Computed values

According to DFT-PBEsol, Na<sub>2</sub>LaLuO<sub>4</sub> (I-4m2) has an electron effective mass of 0.40 mₑ.

According to optB86b-vdW, Ge<sub>3</sub>SnSi<sub>2</sub>N<sub>8</sub> (Pm) has an electron effective mass of 0.31 mₑ.

At the DFT (LDA) level, a sheet of alpha-mercuric iodide (P4<sub>2</sub>/nmc) (1L nanosheet) shows an electron effective mass of 0.55 mₑ.

At the DFT-PBEsol level, Cs2BrI (P4/mmm) shows an electron effective mass of 0.28 mₑ.

At the WC level, InPN<sub>2</sub>O (Cm) shows an electron effective mass of 0.45 mₑ.

According to PBE+D3(BJ), AlGa<sub>3</sub>F<sub>12</sub> (Im-3m) has an electron effective mass of 0.48 mₑ.

At the rev-vdW-DF2 level, Ge2Sb4SeTe7 (Cm) (remark: doubtful: the gap is so narrow that the bands may be inverted) shows an electron effective mass of 0.16 mₑ.

According to DFT (LDA), a sheet of Sn<sub>2</sub>S<sub>3</sub>Se (Cm) (1L nanosheet) (remark: doubtful) has an electron effective mass of 0.35 mₑ.

According to DFT-PBE, GaLuO<sub>3</sub> (R3c) has an electron effective mass of 0.35 mₑ.

According to DFT-PBE, ZnSiN2 (P3m1) has an electron effective mass of 0.24 mₑ.

At the DFT-PBE level, Cs<sub>2</sub>SnPbCl<sub>3</sub>Br<sub>3</sub> (Pm) shows an electron effective mass of 0.22 mₑ.

At the DFT-PBE level, Sn2GeSi3N8 (Pm) shows an electron effective mass of 0.32 mₑ.

According to rev-vdW-DF2, a sheet of r-boron nitride (1L nanosheet) has an electron effective mass of 0.96 mₑ.

At the DFT-PBEsol level, SnGeS<sub>2</sub>Se<sub>2</sub> (Pm) (remark: doubtful: the gap is so narrow that the bands may be inverted) shows an electron effective mass of 0.38 mₑ.

According to DFT (LDA), Ca<sub>6</sub>As<sub>3</sub>BrCl<sub>2</sub> (P31m) has an electron effective mass of 0.29 mₑ.

According to DFT-PBEsol, In<sub>3</sub>Al<sub>4</sub>GaAs<sub>8</sub> (Amm2) has an electron effective mass of 0.07 mₑ.

At the DFT-PBE level, Li<sub>4</sub>Cd<sub>2</sub>SnGeS<sub>8</sub> (Pm) shows an electron effective mass of 0.28 mₑ.

At the DFT-r2SCAN level, Zr<sub>3</sub>Si<sub>3</sub>N<sub>8</sub> (R3) shows an electron effective mass of 1.09 mₑ.

According to PBEsol+D3(BJ), InAl<sub>2</sub>N<sub>3</sub> (Cm) has an electron effective mass of 0.23 mₑ.

According to r²SCAN+SOC, a sheet of Sn<sub>3</sub>SSe<sub>5</sub> (remark: doubtful) has an electron effective mass of 0.34 mₑ.

According to PBE+D3(BJ), a sheet of WMo<sub>2</sub>S<sub>3</sub>Se<sub>3</sub> (Cm) (thickness of 2 layers) (remark: doubtful) has an electron effective mass of 0.72 mₑ.

According to DFT-r2SCAN, Zn<sub>2</sub>SnSiN<sub>4</sub> (Pc) has an electron effective mass of 0.22 mₑ.

At the PBE+D3(BJ) level, Ga<sub>2</sub>Al<sub>4</sub>SbPAs<sub>4</sub> (C222) shows an electron effective mass of 0.15 mₑ.

According to DFT-PBE, HfZr<sub>3</sub>O<sub>4</sub>S<sub>2</sub>Te<sub>2</sub> (P1) has an electron effective mass of 0.91 mₑ.